LDA (VWN) run on AlGaSb₂ (space group P4̄m2) (remark: doubtful: it includes the strain energy of another functional's geometry) finished: energy of mixing from GaSb and AlSb in the F-43m structure = 4.365 meV/atom